First-principles data

formula	case	functional	remark	result
one Cl2 molecule on free-standing monolayer 1H-MoS2 with a vacancy of one Mo and all its six S neighbours	dissociated and chemisorbed	r2SCAN+rVV10	one such state, which may not be the lowest	net spin magnetic moment μ_s 2 Bohr magnetons
V_Si with 4 H atoms added, near the interface of Si3N4 on Si(001)	located in Si, interface 1 at a distance of 3.8 Å	HSE	one site in one model	net spin magnetic moment in charge state 0 0.00 Bohr magnetons
F on N's site with added H near the interface of Al2O3 on GaN(0001)	0.4 Å deep in GaN, interface 1, Ga-face (0001) GaN/Al2O3	HSE	one site in one model	net spin magnetic moment in charge state +1 0.00 Bohr magnetons
one Br atom on free-standing graphene with a divacancy whose 4 rim atoms are replaced by N and O in turn	saddle-point configuration for penetration	r2SCAN+rVV10	bonds of the sheet break open	net spin magnetic moment μ_s 1 Bohr magnetons